Calculated properties

Within MACE-MPA-0 (machine-learned potential), substitutional strontium on the potassium site in Cd2KNaSb2 (P-3m1) (1 in 4) is found to have an energy of substitution of -0.76 eV.
The (100) surface of SnTe5 (P2/m) (5.5 Å film) was studied in optPBE-vdW, where its electron affinity equals 5.63 eV.
$\mathrm{La_{Ca}}^{0}$ in CaLaZn (I4mm, No. 107) (27-atom cell, from the pure elements) was studied in PET-OMat-S (machine-learned potential), where its defect formation energy equals -0.05 eV.
the (11$\bar{2}$0) BaPd$_{2}$Ge surface (P6$_{3}$/mmc, No. 194) (4.4 Å film) was studied in DFT-HSE06 (remark: doubtful), where its calculated VBM–CBM gap equals 0.26 eV.
Within DFT-r2SCAN, the (100) V$_{7}$Si surface (I4/mmm, No. 139) (6.3 Å film) is found to have a vacuum work function of 4.68 eV.
the (100) ZrNbGa surface (I4/mmm, No. 139) (5.7 Å film) was studied in DFT-PBEsol, where its vacuum work function equals 3.75 eV.
Sb substituting for Si (site 3 of 6) in PtSi3P2 (P1) (1 in 24) was studied in MACE-MPA-0 (machine-learned potential), where its energy of substitution equals 1.11 eV.
Within DFT-PBEsol, the (10$\bar{1}$0) Ta$_{3}$V$_{3}$Rh$_{2}$ surface (R32, No. 155) (4.0 Å film) is found to have a specific surface energy of 3.01 J m-2.
$\mathrm{C_{N}}$ (site 2 of 4) in Y$_{6}$ScGaN$_{8}$ (R$\bar{3}$m, No. 166) (1 in 24) was studied in DFT-r2SCAN, where its energy of substitution equals 4.18 eV.
Y2NiN2 (I4/mmm) was studied in MACE-MPA-0 (machine-learned potential) (remark: without LO-TO splitting), where its top zone-centre optical mode equals 511 cm-1.
$\mathrm{Zr_{Ti}}$ (7-fold site) in Ti$_{5}$Te$_{4}$ (I4/m, No. 87) (1 in 15) was studied in DFT-HSE06, where its average DOS within approximately ±0.4 eV of the Fermi level equals 0.607 states/eV per atom.
$\mathrm{Sn_{Ga}}$ in chalcopyrite AgGaSe$_{2}$ (1 in 8) was studied in DFT-r2SCAN, where its lattice constant a equals 6.031 Å, its c-axis lattice parameter equals 11.21 Å, its avg. dopant–NN distance (4 neighbors) equals 2.690 Å and its ΔV$_{atom}$/V$_{atom}$ equals 2.439 %.
Within DFT-PBEsol, $\mathrm{Sn_{Cr}}$ (site 1 of 2) in Cr$_{3}$C$_{2}$ (Cmcm, No. 63) (1 in 18) is found to have an average DOS within approximately ±0.4 eV of the Fermi level of 0.744 states/eV per atom.
Within DFT (LDA), BaSrRhH5 (Imm2) (remark: doubtful: it includes the strain energy of another functional's geometry) is found to have a formation energy referenced to the I4mm phases of Sr$_{2}$RhH$_{5}$ and Ba$_{2}$RhH$_{5}$ of 10.36 meV atom⁻¹.
Within PBEsol+DMFT, BaV$_{2}$F$_{6}$ (P$\bar{3}$1m, No. 162) (remark: not the ground state) is found to have a largest long-lived d-shell local moment in the paramagnetic state of 2.971 μB and a largest instantaneous d-shell magnetic moment of 3.005 μB.
Ti$_{3}$Cu (P4/mmm, No. 123) was studied in r²SCAN+rVV10, where its average DOS within approximately ±0.2 eV of the Fermi level equals 0.841 states/eV per atom and its average v$_{F}$ equals 2.177 10⁵ m/s.
Al substituting for Mg (site 3 of 3) in Mg3Cd3S5Se (Pm) (1 in 6) was studied in MACE-MPA-0 (machine-learned potential), where its energy of substitution equals 1.32 eV.
Within DFT (LDA), V$_{2}$In (I4/mmm, No. 139) is found to have an average DOS within approximately ±0.2 eV of the Fermi level of 0.743 states/eV per atom and an average v$_{F}$ of 3.325 10⁵ m/s.
Within LAK, the (110) NbN surface (I4$_{1}$md, No. 109) (4.1 Å film) is found to have a vacuum work function of 2.83 eV. As measured, NbN (phase not stated) has a work function of 3.92 eV.
Within BEEF-vdW, Ca$_{2}$CoPt$_{3}$Si$_{4}$ (P$\bar{4}$m2, No. 115) is found to have an average DOS within approximately ±0.4 eV of the Fermi level of 0.466 states/eV per atom, a spin polarization near the Fermi level of 3.55 % and a largest atomic spin magnetic moment of 0.651 μB.
MoNi$_{5}$ (P$\bar{6}$2m, No. 189) was studied in DFT-HSE06 (remark: doubtful: it includes the strain energy of another functional's geometry), where its formation enthalpy equals 0.16 eV atom⁻¹.
$\mathrm{Re_{V}}$ in scheelite-type ScVO$_{4}$ (I4$_{1}$/a, No. 88) (1 in 8) was studied in TASK, where its net spin magnetic moment per cell equals 1.996 μB and its largest atomic spin magnetic moment equals 1.560 μB.
Within DFT-HSE06, a neutral Sn vacancy in K2H6SnO6 (R-3) (60-atom cell) is found to have a calculated largest E$_{g}$ near the Fermi energy of 4.238 eV and a calculated energy gap between occupied and unoccupied states of 4.238 eV.
the (001) KSbF$_{6}$ surface (Fm$\bar{3}$m, No. 225) (13.6 Å film) was studied in PBEsol+D3(BJ), where its electron affinity equals 4.54 eV.
Within DFT-r2SCAN, SnPb$_{2}$Ge$_{2}$Si (Cm, No. 8) is found to have a volume per atom of 29.8 Å³/atom.
The (100) surface of CaScPt2Al (I-4m2) (12.5 Å film) was studied in DFT-r2SCAN, where its average DOS within approximately ±0.2 eV of the Fermi level equals 0.533 states/eV per atom.
Within DFT-r2SCAN, the (001) surface of NbMo (Fd-3m) (12.8 Å film) is found to have a mean nearest-neighbour (NN) spacing of 2.718 Å, a distance between the top and bottom atomic planes of the slab of 11.21 Å and a shortest interatomic distance of 2.638 Å.
Within DFT-PBEsol, the (10-10) surface of LiTl2TiCl6 (R-3) (4.0 Å film) (remark: doubtful: the smearing may have much effect on the result) is found to have an electron affinity of 3.77 eV.
SnS2 (R-3m) was studied in r²SCAN+rVV10, where its calculated largest E$_{g}$ near the Fermi energy equals 1.680 eV and its calculated energy gap between occupied and unoccupied states equals 1.680 eV. In the lab, SnS2 (P-3m1) shows a band gap of 2.1 eV (n-type).
Hg substituting for Ag in AgBiF5 (C2/c) (1 in 4) was studied in DFT-PBEsol, where its lattice constant a equals 9.305 Å, its lattice parameter b equals 7.618 Å, its c-axis lattice parameter equals 7.606 Å, its avg. dopant–NN distance (4 neighbors) equals 2.216 Å and its ΔV$_{atom}$/V$_{atom}$ equals 1.467 %.
Within DFT-HSE06, $\mathrm{Sb_{Ge}}$ in Ni$_{5}$Ge$_{3}$ (P6$_{3}$/mcm, No. 193) (1 in 12) is found to have an energy of substitution of 0.77 eV.
A neutral Pt-on-Ni antisite (next to 4 Co and 8 Ni) in CoPtNi6 (P4/mmm) (32-atom cell, from the pure elements) was studied in PET-OMat-S (machine-learned potential), where its defect formation energy equals -0.25 eV.